Calculated properties

Task: estimate the r²SCAN+D4 result for a neutral Cd-on-Zn antisite in Cd2Hg3ZnS6 [P3m1] (48-atom cell, from the pure elements).
Answer: formation enthalpy 0.04 eV

Q: What does PBEsol give for a neutral vacant Se site in a sheet of Sn$_3$S$_4$Se$_2$ (27-atom supercell, referenced to the pure elements)?
A: The formation enthalpy is 1.42 eV.

Task: estimate the r2SCAN result for a neutral Hf-on-Nb antisite in HfTa4Nb2C7 [P-1] (28-atom cell, from the pure elements).
Answer: formation enthalpy -0.98 eV

Task: estimate the PBEsol result for a neutral vacant O site (4-fold site) in ScNiAlO$_4$ [#74] (28-atom supercell, referenced to the pure elements) (remark: not the ground state).
Answer: formation enthalpy 5.73 eV

Task: estimate the HSE06 result for a neutral vacant Pt site in TiTcPtAl [#216] (32-atom supercell, referenced to the pure elements) (remark: doubtful: it includes the strain energy of another functional's geometry).
Answer: formation enthalpy 5.60 eV

Task: estimate the r²SCAN+SOC result for the neutral N interstitial in ZrBi [#198] (32-site supercell, μ_Zr at the Zr-rich limit) (remark: doubtful: it includes the strain energy of another functional's geometry).
Answer: formation enthalpy -0.92 eV

Q: What does r2SCAN give for a neutral vacant Pd site (site 2 of 2) in ZrPd$_6$Zn [#123] (32-atom supercell, referenced to the pure elements)?
A: The formation enthalpy is 1.69 eV.

Task: estimate the PBEsol result for a neutral In vacancy (6-fold site) in CsIn3 [F222] (24-atom cell, In-rich) (remark: doubtful: a label or description may not fit the structure that was computed).
Answer: formation enthalpy 0.70 eV